amorphous TiO₂ surface with an OH density of 4.1 nm⁻², tetrakis(dimethylamido)hafnium adsorbed on a full inhibitor layer of (dimethylamino)trimethylsilane (bound by SiMe3(NMe2) + H* → SiC3H9* + C2H7N; 3.4 per nm²), 1.46 nm² cell / transition-state theory on r²SCAN+rVV10 (remark: not checked against measurements; one patch of a glass that a learned potential made; with estimated vibrations) / log10 of the rate constant of molecular desorption in s⁻¹ (150 °C): 12.8
RhHfSi (space group Pnma), r2SCAN structure, axes b < a < c / r²SCAN + Boltzmann transport with a constant mean free path (remark: this method missed its lab check; the bands' parts of the mean Hall coefficient nearly cancel, so unequal scattering could change even its sign) / apparent carrier density from the size of the mean Hall coefficient at 295 K: 8.62 ×10²² cm⁻³ / Hall mobility at 295 K per nm of mean free path: 0.439 cm²/(V s)
Y-doped antipolar orthorhombic Pbca ZrO₂ with 18.8% Y on the cation sites and 4.69% charge-compensating O vacancies on the O sites, stress-free, one quasi-random Zr26Y6O61 cell / DFT (r2SCAN) (remark: the antipolar phase is strongly distorted; a more distorted form of the stress-free antipolar phase is lower) / shortest edge of the pseudocubic cell: 5.113 Å / middle edge of the pseudocubic cell: 5.172 Å / longest edge of the pseudocubic cell: 5.267 Å
an adlayer of SiCl on Ir(111), 1.03 nm² cell / optB88-vdW//rev-vdW-DF2 / mean formation energy per adsorbate (1.0 per nm², against SiH4(g), HCl(g) and H2(g)): -2.97 eV / mean formation energy per adsorbate (1.9 per nm², against SiH4(g), HCl(g) and H2(g)): -2.95 eV / mean formation energy per adsorbate (2.9 per nm², against SiH4(g), HCl(g) and H2(g)): -2.93 eV / mean formation energy per adsorbate (3.9 per nm², against SiH4(g), HCl(g) and H2(g)): -2.90 eV / mean formation energy per adsorbate (4.8 per nm², against SiH4(g), HCl(g) and H2(g)): -2.88 eV / mean formation energy per adsorbate (6.8 per nm², against SiH4(g), HCl(g) and H2(g)): -2.81 eV
(101) face of alpha-cristobalite SiO₂ carrying 4.9 hydroxyls per square nanometre as single silanols, O atom (in C3H9O3Si; bonded to 2 O) of the adsorbed product of the step O-SiMe3* + O3 → O-SiMe2(CH2-OOOH)* (earlier: SiMe3(NMe2) binds at O-H and loses NMe2 as HNMe2), coverage 0.61 per nm² / r²SCAN ΔSCF on r²SCAN+rVV10 geometries (remark: not checked against measurements; the product may have lower forms; less sure, as electrons probably drifted into a level that the hole pulls down) / core-level O 1s binding-energy shift (relative to O bonded to 2 O in gaseous O3): -6.80 eV / final-state (screening) part of the O 1s shift (relative to O bonded to 2 O in gaseous O3): -2.26 eV
CuAu-I AlGaAs₂, P substitutional on Al, an ordered alloy, in the growth that favours it most, with chemical potentials relative to the elements of -0.24 eV for P and -1.25 eV for Al / r²SCAN with HSE06 band edges (remark: the defect may not keep this charge in a larger cell; not checked against measurements) / formation energy with Fermi level at valence band top (charge -2): 6.01 eV / formation energy with Fermi level at valence band top (charge -3): 8.54 eV
surface reaction SiHCl₂_ads → SiCl₂_ads + H_ads on NiSi(111), Ni/Si termination / r²SCAN+rVV10//rev-vdW-DF2 (remark: not checked against measurements) / reaction energy (each species adsorbed separately): -0.65 eV
bare Cu(111), Cl atom (in CH3Cl2Si; bonded to Si) of reacted SiMeCl3 (split into CH3Cl2Si (on Cu) and Cl (on Cu)), coverage 1.14 per nm² / RPBE ΔSCF on r²SCAN+rVV10 geometries (remark: its lab check passed, but had no case like this; other products may be lower) / core-level Cl 2p3/2 binding energy (from the Fermi level, calibrated to one measured line): 198.90 eV
gaseous SnFBr⁺, doublet, cation of: bromofluorotin / ωB97X-D3(BJ) / zero-point energy: 0.064 eV
amorphous Ta₂O₅ surface with an OH density of 4.7 nm⁻², bis(ethylcyclopentadienyl)ruthenium adsorbed on a full inhibitor layer of aniline (bound by aniline + OH* → C6H6N* + H2O; 3.9 per nm²), less one molecule per cell,, 1.27 nm² cell / optB88-vdW//r²SCAN+rVV10 (remark: not checked against measurements; crowded by its periodic images; one patch of a glass that a learned potential made; the slab has a lower form) / molecular adsorption energy (negative if bound): -0.94 eV
an O vacancy with added N near the interface of amorphous Al2O3 on amorphous InGaZn4O7, 1.9 Å into the amorphous Al2O3 from interface 1 / hybrid DFT (HSE06) (remark: one site in one model; a lower structure may be missing; includes a wider rearrangement of the stack; its depth differs with its charge; not checked against measurements) / binding energy (positive if bound) relative to a free N atom (charge +2 before and after): 0.72 eV
a-InGaZnO₄ cooled at a rate of 270 × 10¹² K/s, O atom (bonded to 1 In, 2 Ga and 1 Zn; 3.43 Å from the defect) at interstitial H (charge +1; as a hydroxyl; nearest metals Ga at 2.3 Å, In at 2.5 Å, Ga at 2.5 Å, Zn at 2.6 Å and Ga at 2.7 Å) / HSE06 on r²SCAN geometries (remark: such values missed their lab check; a learned potential made the glass) / quadrupole coupling C_Q of ¹⁷O: 2.98 MHz